DFT results

When the (0001) face of Al2 Nb2 Ti3 (R-3m) (6.7 Å film) is calculated with r²SCAN, the surface energy σ is 2.42 J/m².

When the (11-20) face of K1 Se2 V1 (P63/mmc) (8.7 Å film) is calculated with PBEsol (remark: doubtful: the cells may differ in a second way, such as a distortion that only some of them made, so their differences needn't come from the stated change), the surface energy σ is 0.64 J/m².